DFT results

r2SCAN+U run on CrErTeO6 in P-31c, No. 163 finished: mean atomic volume = 12.1 Å³/atom
r2SCAN+U run on MoWF6 in R-3, No. 148, absolute temperature 600 K finished: phonon frequency below which 50% of the heat is carried = 51 cm^-1, phonon frequency below which 90% of the heat is carried = 142 cm^-1
r2SCAN+rVV10 run on Ba2SrTe3 in P-3m1, at 300 K finished: phonon frequency below which 50% of the heat is carried = 52 cm^-1, phonon frequency below which 90% of the heat is carried = 88 cm^-1
HSE06 + SOC run on Ca2NF (calcium nitride fluoride) in Fd-3m, No. 227, electrons in the conduction band finished: Seebeck coefficient α for a doping density of 1e+18/cm³ at 900 K = -537 μV/K, Seebeck coefficient α for a doping density of 1e+19/cm³ at 900 K = -340 μV/K, Seebeck coefficient α for a doping density of 1e+20/cm³ at 900 K = -161 μV/K
DFT (r2SCAN) run on WCdSr2O6 in P2_1/c, No. 14 finished: √⟨u_a²⟩ of W at 298 K = 0.062 Å, square root of the b-axis mean-square displacement of W at 298 K = 0.062 Å, √⟨u_c²⟩ of W at 298 K = 0.061 Å, √⟨u_a²⟩ of O at 298 K = 0.095 Å, square root of the b-axis mean-square displacement of O at 298 K = 0.097 Å, √⟨u_c²⟩ of O at 298 K = 0.096 Å
r2SCAN+U and HSE06 run on Au3FeO6 in C2/m, No. 12 finished: high-frequency dielectric constant ε∞ = 6.56, ε_ionic = 4.86, refractive index n = 2.56, double refraction = 0.637, sub-bandgap reflectance = 0.192, optical polarizability = 20.1 Å³ per formula unit
DFT (r2SCAN) run on olivine-type Mg2GeSe4 finished: frequency ω of the strongest infrared-active mode = 250 cm^-1, band strength A of the most intense IR absorption = 430 km/mol, total intensity of the IR-active modes = 2241 km/mol, maximum polar LO phonon wavenumber = 320 cm^-1
hybrid DFT (HSE06) run on ErKO2 in R-3m, No. 166 finished: high-frequency dielectric constant ε∞ = 3.20, refractive index n = 1.79, double refraction = 0.117, sub-bandgap reflectance = 0.080, optical polarizability = 6.29 Å³ per formula unit